{"formula": "H interstitial near the interface of noncrystalline SiO2 on noncrystalline InGaZnO4 (model 2)", "case": "host a-SiO2, depth from interface 2: 0.4 Å, bonded neighbors: 1 O at q = +1, 1 Zn at q = -1", "xc": "HSE06", "remark": "one site in one model; one charge is only metastable; its depth differs with its charge; this method missed its lab check", "transition level above valence band of amorphous InGaZnO4 (+1/-1) [eV]": 3.42, "transition level below conduction band of amorphous InGaZnO4 (+1/-1) [eV]": -0.80, "transition level above valence band of amorphous SiO2 (+1/-1) [eV]": 4.17, "transition level below conduction band of amorphous SiO2 (+1/-1) [eV]": 3.30}